First-principles data

a-SiO2 with 2.1 OSiMe3/nm² and 2.1 OH/nm², etch step (*O)3Si(OH) + HF(g) + HF(g) → (*O)2SiF(OH) + *OH + HF(g) (HF breaking the Si-O back bond, with a second HF as the proton's relay), initial d(Si-O) = 1.60, 1.61, 1.62, 1.65 Å at the reacting Si, 1.60 Å bond broken, cell area 1.45 nm²
functional: rev-vdW-DF2//r2SCAN+rVV10
remark: r2SCAN+rVV10 missed its lab check on barriers; a better way to the gas may need less; a higher saddle may lie on the way; one patch of a glass that a learned potential made; one site of one small amorphous model
maximum energy increase from any state to any later state along the reaction path, counting desorption: 1.56 eV

hydroxylated α-Al2O3(0001) surface (15.3 bridging OH nm⁻²), reaction O-H* + MnCp2 → O-Mn(C5H5)* + CpH (first ligand exchange), 1.37 nm² surface cell
functional: rev-vdW-DF2//r2SCAN+rVV10
remark: r2SCAN+rVV10 missed its lab check on barriers; a higher saddle may lie on the way; a spin crossing wasn't calculated; the path ends above the lowest product, and the step's own rise may be far lower; the saddle covers only a later part of the step
energetic span δE, max(Ej − Ei) with state j after state i, desorption included: 2.20 eV